DFT results

[HSE06 on r2SCAN geometries] low-density amorphous InGaZnO4 (5.53 g/cm³), Zn atom (bonded to 4 O; 3.51 Å from the defect) at an O vacancy (charge +2; the missing O was bonded to 3 In and 1 Zn; nearest metals In at 2.2 Å, In at 2.4 Å, In at 2.8 Å, In at 3.3 Å and Zn at 3.5 Å) (remark: such values missed their lab check; a learned potential made the glass; includes a lasting rearrangement of the glass): ⁶⁷Zn quadrupole coupling constant (C_Q) = 30.3 MHz